Computed values

With r2SCAN, we obtain for a Zn atom (neighbours O at 1.94, 1.95 and 1.96 Å; nearest metal Zn at 2.51 Å; 2.25 Å from the defect) with the most spin in its sphere at an O vacancy holding one H (charge 0; as H on metal; the missing O was bonded to 5 Zn; nearest metals Zn at 2.0 Å, Zn at 2.2 Å, Zn at 2.2 Å, Zn at 2.4 Å and Zn at 2.5 Å) in amorphous GaZnO_x (Ga/Zn = 1/5) (remark: not checked against measurements; a learned potential made the glass; it may ionize in a larger cell; the isotropic part lacks core polarization; this form is never the stable one in HSE06) an a_iso(⁶⁷Zn) of 308 MHz, a ⁶⁷Zn hyperfine coupling A_xx (smallest-magnitude principal value) of 296 MHz, an intermediate-magnitude ⁶⁷Zn A-tensor principal component of 299 MHz and a principal ⁶⁷Zn hyperfine coupling constant of largest magnitude of 327 MHz. With r2SCAN, we obtain for a Zn atom (neighbours O at 2.05, 2.06, 2.07, 2.08 and 2.17 Å; nearest metal Ga at 2.82 Å; 3.05 Å from the defect) at an O vacancy with one H 3.6 Å away (charge 0; as H on metal; the missing O was bonded to 1 In, 2 Ga and 1 Zn; the metals nearest to the vacant site are Ga at 1.8 Å, Zn at 2.7 Å, Ga at 3.0 Å, Ga at 3.4 Å and Ga at 3.7 Å) in underdense amorphous InGaZnO4 of density 4.75 g/cm³ (remark: not checked against measurements; a learned potential made the glass; the isotropic part lacks core polarization; this form is never the stable one in HSE06) an a_iso(⁶⁷Zn) of 9.7 MHz, a ⁶⁷Zn hyperfine coupling A_xx (smallest-magnitude principal value) of 8.9 MHz, an intermediate-magnitude ⁶⁷Zn A-tensor principal component of 9.5 MHz and a principal ⁶⁷Zn hyperfine coupling constant of largest magnitude of 10.6 MHz.